First-principles data

Calculations on Mo2Mn2FeCoGa2 (P-4m2) with GGA-PBEsol yield a lattice constant a of 4.092 Å, a lattice parameter c of 5.824 Å, a volumetric mass density of 9.469 g/cm^3 and a mean nearest-neighbour distance of 2.497 Å.

Calculations on GaIn7Se4S4 (P3m1) (+1.5% uniaxial strain along [0001]) with HSE06+D3 yield a lattice constant a of 3.907 Å, a lattice parameter c of 34.24 Å, a volumetric mass density of 4.832 g/cm^3, a mean nearest-neighbour distance of 2.558 Å, a shortest In–X distance (X in the first shell) of 2.524 Å and a largest In–ligand distance in the first coordination shell of 2.798 Å.